Computed values

When antifluorite Mg2Pb is calculated with TPSS, the DOS near EF (about ±0.4 eV) is 0.163 states/eV per atom.
We ran r2SCAN meta-GGA on a neutral In-on-Au antisite in AuAg2In (space group P-3m1) (36-atom cell) (remark: doubtful) and found that its DOS near EF (about ±0.4 eV) is 0.309 states/eV per atom.
When a Ni-for-Ti substitution (NiTi) in TiSi2 (space group P3_212, trigonal) (1 in every 9 substituted) is calculated with r2SCAN+rVV10, the DOS near EF (about ±0.4 eV) is 0.376 states/eV per atom.
We ran HSEsol on Zr2VCo3 (space group P6_3/mmc, hexagonal) and found that its DOS near EF (about ±0.4 eV) is 0.645 states/eV per atom.
We ran HSEsol+SOC on Ta4Ga2N (space group Pbam, orthorhombic) and found that its DOS near EF (about ±0.4 eV) is 0.283 states/eV per atom.
We ran r2SCAN+SOC on a neutral missing Te atom (VTe) (site 1 of 2) in Y8SiBi3Te4 (space group R-3m, rhombohedral) (supercell size: 32 atoms) and found that its DOS near EF (about ±0.4 eV) is 0.438 states/eV per atom.
We ran r2SCAN meta-GGA on NiTeS2 (space group R-3m, rhombohedral) and found that its DOS near EF (about ±0.4 eV) is 0.700 states/eV per atom.
We ran DFT-LDA on Ag5BiTe6 (space group C2/m) and found that its DOS near EF (about ±0.4 eV) is 0.507 states/eV per atom.